Simulation summary

Calculations on rhombohedral ScGaMgO4 (R3m) with DFT (PBEsol) yield a mass per unit volume of 4.282 g/cm3, a ⟨dNN⟩ of 1.971 Å, an a-axis lattice constant of 3.299 Å, a c lattice constant of 25.05 Å and an average distance from the Sc site to its 6 nearest neighbors of 2.148 Å.
Calculations on monoclinic Cs2Fe2Cl3I3 (Cm) with DFT (PBE) yield a mass per unit volume of 4.016 g/cm3, a ⟨dNN⟩ of 2.840 Å, an a-axis lattice constant of 14.03 Å, a b lattice parameter of 8.161 Å, a c lattice constant of 6.254 Å and an angle between the a and c axes of the conventional cell of 92.78 degrees.
Calculations on Ta2Nb4S15 (Cm) with r2SCAN meta-GGA yield a mass per unit volume of 4.147 g/cm3, a ⟨dNN⟩ of 2.388 Å, an a-axis lattice constant of 15.38 Å, a b lattice parameter of 8.553 Å, a c lattice constant of 8.578 Å and an angle between the a and c axes of the conventional cell of 120.4 degrees.
With DFT-LDA, we obtain for B1 potassium fluoride a mass per unit volume of 2.807 g/cm3, a ⟨dNN⟩ of 2.581 Å, an a-axis lattice constant of 5.161 Å and an average distance from the K site to its 6 nearest neighbors of 2.581 Å. Measurements on it find a density of 2.505 g/cm³ and a = 5.34 Å (298 K, x-ray diffraction).
Calculations on orthorhombic ZrNbSi2 (Pmmm) with DFT (PBEsol) yield a mass per unit volume of 6.071 g/cm3, a ⟨dNN⟩ of 2.657 Å, an a-axis lattice constant of 3.705 Å, a b lattice parameter of 3.809 Å, a c lattice constant of 4.658 Å and an average distance from the Nb site to its 12 nearest neighbors of 2.880 Å.
Calculations on monoclinic TiPtTe4 (P2/m) with PBE+D3(BJ) yield a mass per unit volume of 8.192 g/cm3, a ⟨dNN⟩ of 2.723 Å, an a-axis lattice constant of 5.813 Å, a b lattice parameter of 3.915 Å, a c lattice constant of 6.711 Å and an angle between the a and c axes of the conventional cell of 90.47 degrees.
Calculations on NiIn2O4 spinel with r2SCAN meta-GGA yield a mass per unit volume of 6.622 g/cm3, a ⟨dNN⟩ of 2.055 Å, an a-axis lattice constant of 8.908 Å and an average distance from the Ni site to its 4 nearest neighbors of 2.003 Å.
With DFT (PBEsol), we obtain for fcc nickel ([001] axis strained uniaxially by -0.8%) a mass per unit volume of 9.414 g/cm3, a ⟨dNN⟩ of 2.442 Å, a minimum distance from Ni to its nearest neighbors of 2.442 Å, a distance from nickel to the furthest atom in its first coordination sphere of 2.455 Å and an average strain perpendicular to the loading direction of 0.307 %. Measurements on unstrained Ni (fcc, Fm-3m) find a density of 8.9 g/cm³ (298 K).
With DFT (PBE), we obtain for Sn3Ge3Pb4 (Imm2) a mass per unit volume of 6.583 g/cm3, a ⟨dNN⟩ of 2.793 Å, an a-axis lattice constant of 4.551 Å, a b lattice parameter of 4.605 Å, a c lattice constant of 33.77 Å and an average distance from the Pb site to its 4 nearest neighbors of 2.947 Å.
Calculations on orthorhombic TaSiC2 (Pmm2) with DFT (PBEsol) yield a mass per unit volume of 8.450 g/cm3, a ⟨dNN⟩ of 1.815 Å, an a-axis lattice constant of 2.585 Å, a b lattice parameter of 2.875 Å, a c lattice constant of 6.163 Å and an average distance from the Ta site to its 2 nearest neighbors of 2.297 Å.
Calculations on L21 MnAu2Al with DFT (PBE) yield a mass per unit volume of 12.13 g/cm3, a ⟨dNN⟩ of 2.765 Å, an a-axis lattice constant of 6.386 Å and an average distance from the Au site to its 8 nearest neighbors of 2.765 Å. Experiment gives it a = 6.358 Å (Cu2AlMn type (L21)).
With DFT (PBEsol), we obtain for orthorhombic FeNi2Sn3 (Cmmm) a mass per unit volume of 8.776 g/cm3, a ⟨dNN⟩ of 2.563 Å, an a-axis lattice constant of 5.100 Å, a b lattice parameter of 9.282 Å, a c lattice constant of 4.233 Å and an average distance from the Ni site to its 10 nearest neighbors of 2.611 Å.
With DFT (PBEsol), we obtain for rhombohedral Zn2InAl3O8 (R-3m) a mass per unit volume of 5.258 g/cm3, a ⟨dNN⟩ of 1.947 Å, an a-axis lattice constant of 5.795 Å, a c lattice constant of 14.81 Å and an average distance from the In site to its 6 nearest neighbors of 2.119 Å.
Calculations on hexagonal NaBiO2 (P63/mmc) with DFT (PBE) yield a mass per unit volume of 5.625 g/cm3, a ⟨dNN⟩ of 2.218 Å, an a-axis lattice constant of 3.662 Å, a c lattice constant of 13.42 Å and an average distance from the Na site to its 2 nearest neighbors of 2.146 Å.
Calculations on rhombohedral LiInPI (R3m) with PBE+D3(BJ) yield a mass per unit volume of 4.815 g/cm3, a ⟨dNN⟩ of 2.692 Å, an a-axis lattice constant of 4.056 Å, a c lattice constant of 20.30 Å and an average distance from the I site to its 3 nearest neighbors of 2.846 Å.
With DFT (PBEsol), we obtain for monoclinic MoTiN2 (C2) a mass per unit volume of 7.446 g/cm3, a ⟨dNN⟩ of 2.069 Å, an a-axis lattice constant of 5.188 Å, a b lattice parameter of 9.110 Å, a c lattice constant of 5.166 Å and an angle between the a and c axes of the conventional cell of 109.7 degrees.